Crystal & Symmetry & System & Functional & Largest local spin magnetic moment μ_spin [Bohr magnetons] \\
\hline
Fe4TeSeO12 & Cmmm & - & HSEsol & 0.889 \\
rhombohedral Al1 In3 O6 & #146 & Zn_Al center, on 1 of 4 sublattice sites & PBE & 0.097 \\